Computed values

Within r2SCAN meta-GGA, Cu2SiSe3 (Cc) is found to have a binding energy of a hydrogen-like donor of 12.0 meV, an orbital radius of a hydrogen-like donor of 49.1 Å and a static permittivity that screens a point charge of 12.2.
Tl2TeS4 (P21/c) was studied in r2SCAN+rVV10, where its electrons' least distance to the next band, among the states near their edge equals 0.05 eV, its electron mass in the lightest direction equals 0.63 mₑ, its electron mass in the heaviest direction equals 5.06 mₑ, its distance from the electrons' edge to the other spin's equals 0.00 eV, its electrons' distance to the next band at their edge equals 0.39 eV and its holes' least distance to the next band, among the states near their edge equals 0.00 eV.